According to r2SCAN, an O atom (neighbours Zn at 1.90 Å (which has 4 O), Zn at 1.96 Å (4 O), Zn at 1.98 Å (4 O), Zn at 2.05 Å (5 O); 2.6 Å from the defect) at interstitial H (charge -1; as H on metal; nearest metals Zn at 1.6 Å, Zn at 1.7 Å, Zn at 2.5 Å, Zn at 2.9 Å and Zn at 3.1 Å) in InGaZnO4 (amorphous, low density, 5.53 g/cm³) (remark: such values missed their lab check; a learned potential made the glass; usually not the lowest form at this charge; includes a lasting rearrangement of the glass) has a C_Q(¹⁷O) of 2.42 MHz and a quadrupole asymmetry parameter η of 0.44.